Computed values

| crystal | symmetry | system | method | electron affinity χ [eV] |
|---|---|---|---|---|
| Sb4Se3Te3 | - | S substituting for Se (6-fold site) in a sheet, 1 in 6 | DFT (r2SCAN) | 4.55 |
| Al2BAs3(11-20) slab | P3m1 | 7.7 Å film | hybrid DFT (HSE06) | 4.09 |